First-principles data

RPBE ΔSCF on r2SCAN+rVV10 geometries predicts that a surface Ru atom (bonded to H, 6 Al and 4 Ru, and to S of the adsorbate; 0.1 Å above the adsorbate-free surface's top heavy atom; one of 2 alike) beside reacted H2S (split into S (on Al and Ru) and 2 × H (on Ru)) on pristine RuAl(110) (adsorbed at an areal density of 1.00/nm²) (remark: its lab check passed, but had no case like this; its calibration, in a metal, may not carry over; other products may be lower) has a Ru 3d5/2 core-electron binding energy (CEBE) from EF on a scale anchored to one measured line of 279.14 eV.
PBEsol ΔSCF on r2SCAN+rVV10 geometries predicts that a surface Ru atom (bonded to 9 Ru, and to F of the adsorbate; 1.2 Å below the adsorbate-free surface's top heavy atom; one of 2 alike) beside reacted XeF2 (split into Xe (on Ru) and 2 × F (on Ru)) on Ru(0001) surface with a 1/4 ML p(2×2) oxygen adlayer in hcp hollow sites (adsorbed at an areal density of 0.99/nm²) (remark: its lab check passed, but had no case like this; other products may be lower) has a Ru 3d5/2 core-electron binding energy (CEBE) from EF on a scale anchored to one measured line of 280.08 eV and a Ru 3d5/2 core-level shift with respect to the substrate line of 0.09 eV.